DFT results

ZnAl2O4 spinel (Fd-3m), neutral interstitial hydrogen (H_i), relative to the pure elements, supercell of 28 atoms by PBEsol -> energy of formation 2.77 eV
(001) Li surface (Fm-3m), 17.2 Å thick layer by LDA -> surface energy γ 0.63 J/m^2
Fe2PtNi9 (P-3m1), (0001) surface, 18.6 Å film by PW91 -> magnetic moment per atom 1.02 μB per atom
HgMg3S2Se2 (P3m1) by r2SCAN -> heat of formation -1.20 eV per atom
(11-20) YScAlN3 surface (P3m1), 6.4 Å thick layer by PBE -> electron affinity χ 1.75 eV
TaMoSe4 (C2/m), sheet, 3 layers by PBE+D3(BJ) -> theoretical bandgap energy 0.00 eV
PtBi2 (I4/mmm) by PBEsol -> DOS within ~0.2 eV of E_F 0.446 states/eV per atom, avg. Fermi velocity v_F 7.541 10⁵ m/s, G_H 18.13 GPa, modulus of elasticity (Hill average) 49.78 GPa, stiffness matrix element C11 96.26 GPa, stiffness matrix element C12 70.83 GPa
WSSe, neutral S-on-W antisite in a sheet, 36-atom cell by PBE (remark: doubtful) -> total spin moment per cell 1.997 Bohr magnetons
ordered Co2Hf0.5Zr0.5Si1.5Ge0.5 (Amm2) by MACE-MPA-0 (machine-learned potential) -> heat of formation -0.70 eV per atom
Nb2C, film, in (100) orientation,, around 11 angstroms thick, outermost niobium swapped out for tungsten by r2SCAN -> WF 4.11 eV
(010) Y2O3 surface (Pccn), 18.2 Å thick layer by MACE-MPA-0 (machine-learned potential) -> surface energy γ 0.51 J/m^2 [expt.: Y2O3 (cubic, Ia-3): mean surface energy = 1.66 J/m² (surface enthalpy)]
(010) ordered Ga0.5Al0.5As surface (Cm), 10.0 Å thick layer by MACE-MPA-0 (machine-learned potential) -> surface energy γ 0.56 J/m^2
LiOH (P4/nmm), 2D form, 3-layer slab by rev-vdW-DF2 -> electron affinity χ 1.51 eV
(010) TiMoPt2Ni2 surface (Cm), 4.1 Å thick layer by r2SCAN -> WF 4.55 eV
(001) FeSi-type MnSi surface, 9.1 Å thick layer by PBE -> mean nearest-neighbor separation 2.333 angstrom, film thickness measured between the outermost atomic centers 7.632 angstrom, shortest interatomic distance d_min 2.293 angstrom
(11-20) Mn2BiAs surface (P-6m2), 5.7 Å thick layer by WC -> WF 4.22 eV
(100) MgNi2AgGe2 surface (Pmn21), 6.1 Å thick layer by PBE -> WF 4.27 eV
GeBiInTe4 (R3m), sheet, 1 layer by PBE+rVV10L (remark: doubtful) -> electron affinity χ 4.59 eV
ordered W0.5Mo0.5Se1.5Te0.5 (P3m1), neutral tungsten vacancy (VW), relative to the pure elements, supercell of 24 atoms by revPBE (remark: doubtful: it includes the strain energy of another functional's geometry) -> energy of formation 2.94 eV
(010) Sn3GeSi2 surface (Imm2), H-terminated 8.6 Å slab by PBE+D3(BJ) -> ionization energy 4.25 eV
ordered Hf0.5Zr0.5S2 (P-3m1), neutral sulfur self-interstitial (S_i), relative to the pure elements, supercell of 36 atoms by PBE+D3(BJ) -> energy of formation 1.20 eV
B2NP (Cm), C substituting for N (site 2 of 3), 1 in 6 by PBE -> cell length a 15.04 angstrom, unit-cell parameter b 2.850 angstrom, cell length c 5.139 angstrom, average distance from the dopant site to its 4 nearest neighbors 1.659 angstrom, per-atom volume change ΔV/V_0 -0.124 %
(010) TiGeSi surface (Fdd2), 8.6 Å thick layer by r2SCAN -> DOS within ~0.2 eV of E_F 0.646 states/eV per atom
ordered Ga0.5Al0.5N (P3m1) by PBEsol -> cell length a 3.146 angstrom, cell length c 5.096 angstrom, density 4.742 g/cm^3, mean nearest-neighbor separation 1.909 angstrom, mean nearest-neighbour (NN) distance of nitrogen for a coordination number of 4 1.922 angstrom